Simulation summary

A Cl atom (in AlCl; bonded to Al) of reacted AlCl3 (split into AlCl (on Mo) and 2 × Cl (on Mo)) on pristine Mo(110) (surface coverage 0.89 nm⁻²) was studied in r2SCAN ΔSCF on r2SCAN+rVV10 geometries (remark: its lab check passed, but had no case like this; other products may be lower; a charge-transfer final state, so the main line may lie higher), where its Fermi-referenced Cl 2p3/2 XPS binding energy calibrated to a single measured peak equals 198.71 eV.

Within r2SCAN on rescaled PBEsol geometries, a free-standing (100) nanofilm (thickness 2.94 nm) of platinum (Pt) (#225) (15 ML thick) is found to have a density of states at the Fermi level of 1.99 states/(eV atom).

Within r2SCAN-D4/SMD//B3LYP-D4, the aqueous cleavage of the Si-Ge bond of SiH2(GeH3)-GeH3 (a cluster model of SiGe) by OH⁻ with N(CH3)4⁺ (3 further explicit waters, etchant at 1 mol/L, its parts already together, associative path) (remark: this method missed its lab check; a structure keeps a stray imaginary mode; the vibrations don't confirm a saddle; ωB97M-V's barriers for Ge and SiGe are far above those from measured etch rates) is found to have a largest free energy barrier at 25 °C measured from the reactants or any preceding minimum of 50.0 kJ/mol and a common logarithm of the transition-state theory (TST) rate per bond per second with 1 molar pre-associated etchant at 25 °C of 4.0.

polar orthorhombic (Pca21) HfO2 with Sc on 9.38% of the cation sites and P on 9.38% of the cation sites (stress-free, one quasi-random Hf26Sc3P3O64 cell, single domain, axis 1 the long one and 3 along the polarization as counted from fluorite) was studied in r2SCAN meta-GGA (remark: not checked against measurements), where its elastic stiffness C44 equals 79 GPa, its elastic stiffness C55 equals 54 GPa and its elastic stiffness C66 equals 79 GPa.

Within harmonic transition-state theory on rev-vdW-DF2, *NH2 + *O → *NH + *OH on the mixed Al/Co-terminated CoAl(110) surface (remark: this method missed its lab check on barriers; a lower minimum lies just before the saddle) is found to have a log10 of the forward rate coefficient in s⁻¹ per surface site at 200 °C, for unit coverages of the reactants of 5.3, a log10 of the forward rate coefficient in s⁻¹ per surface site at 300 °C, for unit coverages of the reactants of 6.6 and a log10 of the forward rate coefficient in s⁻¹ per surface site at 400 °C, for unit coverages of the reactants of 7.6.

Within DD-PBE0, N_O in amorphous In-Zn oxide (In:Zn = 1:1) (for EF at the conduction band minimum and ½N2 and ½O2 reservoirs, at the oxygen site formerly bound to indium at 2.08, 2.12 and 2.15 Å) (remark: a learned potential made the glass; not checked against measurements, and a related check on crystals missed; a single hole may be bound too weakly; one site in one model; may include the glass's own relaxation) is found to have a defect formation energy E^f[X^q] for q = 0 of 4.47 eV.

Within CCSD(T)//ωB97X-D3(BJ), e + SOF4 → F + SOF3+ + 2e (dissociative ionization, gas phase) (remark: not checked against measurements) is found to have an Eth (thermochemical, 0 K) of 12.31 eV.

Within r2SCAN+rVV10, the reaction [C6H17N2Si]* + HfI4 → I* + [C6H17N2Si]HfI3* at a full inhibitor layer of bis(dimethylamino)dimethylsilane (bound by SiMe2(NMe2)2 → SiC6H17N2* + ½ H2; 1.9 per nm²) on bare Ru(0001) surface (lateral cell area: 1.57 nm²) (remark: not checked against measurements; a higher saddle may lie on the way; an unconfirmed saddle) is found to have a TS energy relative to separated reactants of 0.01 eV and an activation energy Ea referenced to the adsorbed state of 0.51 eV.

The reaction Si2Cl6 → Si2Cl5* + Cl* at a full inhibitor layer of (dimethylamino)trimethylsilane (bound by SiMe3(NMe2) → SiC5H14N* + ½ H2; 2.0 per nm²) on bare W(110) surface (at a gas pressure of 10 Pa, in a 1.48 nm² simulation cell) was studied in transition-state theory on r2SCAN+rVV10 (remark: not checked against measurements; from a constrained structure, not a true saddle; other bonds change too; the inhibitors move aside, over an unknown barrier; the rate leaves out the wait in a deeper state, so may be far too fast; the top may be a constrained point on the way into the layer; with estimated vibrations), where its log10 of the site-normalised net rate (s⁻¹) at 250 °C, parallel reactions not considered equals -9.4, its log10 of the site-normalised net rate (s⁻¹) at 400 °C, parallel reactions not considered equals -7.5 and its log10 of the site-normalised net rate (s⁻¹) at 550 °C, parallel reactions not considered equals -6.3.

Within r2SCAN meta-GGA, germanium (Ge) (#227) (under [111] uniaxial tensile stress) is found to have a strain energy at 1% tensile strain of 1.1 meV/atom, a strain energy at 2.5% tensile strain of 6.8 meV/atom, a strain energy at 5% tensile strain of 25.6 meV/atom, a strain energy at 7.5% tensile strain of 54.8 meV/atom, a strain energy at 10% tensile strain of 92.3 meV/atom and a strain energy at 12.5% tensile strain of 136.4 meV/atom.

The S(O) defect in magnesium oxide (MgO) (#225) (total spin moment of 0 μB in the +4 charge state and 1 μB in the +3 charge state) was studied in DD-r2SCAN (remark: one charge is never the lowest (negative U); an unsure charge correction), where its generalised configuration coordinate offset ΔQ between the +4 and +3 charge states equals 7.61 amu^½ Å and its maximum atomic displacement between charge states +4 and +3 equals 0.99 Å.

the SOCl2 adsorption complex on OH-covered amorphous HfO2, with 6.7 OH groups/nm² (intact molecule, surface coverage 0.84 nm^-2) was studied in r2SCAN+rVV10 (remark: one small patch, and a learned potential made the glass; at best metastable, as a reacted form is lower in r2SCAN+rVV10), where its q_ads (Bader, net) equals -0.09 e and its E_vac(after adsorption) − E_vac(before adsorption) equals 0.22 eV.

Within r2SCAN+rVV10 on rescaled rev-vdW-DF2 geometries, Si-terminated C54-TiSi2(111) with subsurface interstitial C (axes a < b < c, 1.5 C atoms/nm², most stable site up to 2.15 Å deep) (remark: the same calculation in rev-vdW-DF2 missed its lab check on pure metals; the clean surface is partly reconstructed; a host atom moved far off its site; reference state: a host atom moved far off its site) is found to have an energy referenced to carbon adsorbed on the surface of 0.90 eV.

A surface Ni atom (bonded to 6 Al and 3 Ni, and to C of the adsorbate; 0.1 Å below the adsorbate-free surface's top heavy atom; one of 2 alike) beside reacted Cr(CO)6 (split into C5CrO5 (on Al and Ni) and CO (on Ni)) on pristine NiAl(110) (surface coverage 1.08 nm⁻²) was studied in PBEsol ΔSCF on r2SCAN+rVV10 geometries (remark: its lab check passed, but had no case like this; other products may be lower), where its Fermi-referenced Ni 2p3/2 XPS binding energy calibrated to a single measured peak equals 852.91 eV and its EB(Ni 2p3/2) − EB(substrate Ni 2p3/2) equals 0.04 eV.

Within PBEsol on r2SCAN+rVV10 geometries, rutile TiO2 with 2 Ti replaced by Al and 1 oxygen vacancy in a supercell of 8 formula units (lowest-energy ordering sampled, (110) thin film, 50% of the misfit with RuO2 accommodated elastically, Cm structure, undistorted rutile axes labeled so that a ≤ b) (remark: not checked against measurements) is found to have a mean Z*aa(Al) of 3.48 e, a ⟨Z*bb⟩ of Al of 3.48 e, an average c-axis Born charge of aluminum of 3.51 e, a mean Z*aa(Ti) of 5.25 e, a ⟨Z*bb⟩ of Ti of 5.25 e and an average c-axis Born charge of titanium of 6.30 e.

the gas-phase reaction Cd(NH2)2 → Cd(NH2) + NH2 was studied in a collision-limit estimate on ωB97M-V//PBE0-D3(BJ) (remark: not checked against measurements), where its upper bound on log10(k∞/s⁻¹) at 200 °C equals -14.6, its upper bound on log10(k∞/s⁻¹) at 300 °C equals -8.9 and its upper bound on log10(k∞/s⁻¹) at 400 °C equals -5.0.

An N atom (in Cl2H2NSi; bonded to 2 H and Si; donating an H bond to N) of the adsorbed product of the step N-SiCl3* + NH3 → N-SiCl2(NH2)* + HCl (earlier: SiCl4 binds at N-H and loses Cl as HCl) on β-Si3N4(0001) surface with 6.0 NH2 and 6.0 NH groups per nm² (surface coverage 0.67 nm⁻²) was studied in HSE06 ΔSCF on r2SCAN+rVV10 geometries (remark: its lab check passed, but had no case like this; the product may have lower forms), where its BE(N 1s) relative to E_vac of the surface prior to adsorption (single-line experimental calibration) equals 402.64 eV and its EB(N 1s) − EB(substrate N 1s) equals 2.20 eV.

An O atom (bonded to 4 In; 3.18 Å from the defect) at an O vacancy (charge +2; the missing O was bonded to 2 In and 2 Zn; nearest metals In at 2.5 Å, Zn at 2.6 Å, Zn at 2.6 Å, Zn at 2.6 Å and In at 2.7 Å) in amorphous oxide with a metal composition of In:Ga:Zn = 5:1:6 was studied in r2SCAN meta-GGA (remark: such values missed their lab check; a learned potential made the glass), where its ¹⁷O C_Q equals 3.72 MHz and its asymmetry ηQ of the quadrupole coupling tensor equals 0.58.

CH on Rh(111) with 15.9 preadsorbed Zn atoms per nm² (simulation cell of 1.01 nm² in the surface plane) was studied in rev-vdW-DF2, where its smallest bond length between C of the adsorbate and Zn of the surface equals 1.99 Å and its d(C–H) in the adsorbate equals 1.10 Å.

Within transition-state theory on r2SCAN+rVV10, the reaction AlMe2(OiPr) → AlC4H10O* + CH3* (AlMe2(OiPr) = isopropoxodimethylaluminium) on amorphous SiO2 with 4.1 OH per nm² (1.45 nm² cell, gas at 10 Pa) (remark: this method missed its lab check on sticking probabilities; one patch of a glass that a learned potential made; the adsorbed and transition states count from slightly different forms of the surface; the slab has a lower form; with estimated vibrations) is found to have a log10 of the site-normalised net rate (s⁻¹) at 150 °C, parallel reactions not considered of -30.6, a log10 of the site-normalised net rate (s⁻¹) at 250 °C, parallel reactions not considered of -22.4, a log10 of the site-normalised net rate (s⁻¹) at 350 °C, parallel reactions not considered of -18.6 and a log10 of the site-normalised net rate (s⁻¹) at 450 °C, parallel reactions not considered of -16.5.

Within r2SCAN meta-GGA, interstitial H near the interface of Si3N4 on the polar faces of Al0.25Ga0.75N (5.8 Å into the Al0.25Ga0.75N from interface 2, the N face, (000-1), of Al0.25Ga0.75N against Si3N4, bonded to 1 N at charge +1, bonded to 3 Al at charge -1, Fermi level at the VBM of Al0.25Ga0.75N, against H2 molecules) (remark: one site in one model; the H stays a proton, with its electrons on the stack's own atoms; not checked against measurements) is found to have an E^f (q = 0) of 2.85 eV.

the gas-phase dissociative electron attachment e⁻ + InMe2(nBu) → InMe(nBu)⁻ + CH3 was studied in PBE0-D3(BJ)//ωB97X-D3(BJ) (remark: not checked against measurements), where its Eth (thermochemical, 0 K) equals 1.43 eV.

Within LAK on r2SCAN geometries, an In atom (bonded to 5 O at 2.07 to 2.25 Å) in amorphous oxide with a metal composition of In:Ga:Zn = 2:1:1 (quenched sample no. 4, free of defects) (remark: such values missed their lab check, which had only other elements; a learned potential made the glass) is found to have a ¹¹⁵In nuclear quadrupole coupling constant (C_Q) of -125 MHz.

Si–Ge bond cleavage in SiH(GeH3)(OH)-GeH3 (a cluster model of SiGe) by HF2⁻ in aqueous solution (associative pathway, 3 additional explicit waters, etchant concentration 1 mol/L) was studied in ωB97M-V/SMD//B3LYP-D4 (remark: this method missed its lab check), where its ΔG(separated reactants → reactant complex) at 25 °C equals 19.0 kJ/mol, its ΔG‡(TS1) vs. separated reactants (Si–F formation, 25 °C) equals 46.6 kJ/mol, its Gibbs free energy of the first intermediate (adduct) relative to the separated reactants at 25 °C equals 34.3 kJ/mol, its Gibbs energy of the Si–Ge cleavage transition state (TS2) at 25 °C measured from the reactants at infinite separation equals 45.3 kJ/mol, its Gibbs free energy change at 25 °C from the separated reactants to the second intermediate, with the bond broken and a new group bonded to the central atom equals 39.9 kJ/mol and its free energy of the Si–F bond-forming transition state TS3 relative to the isolated reactants at 25 °C equals 47.0 kJ/mol.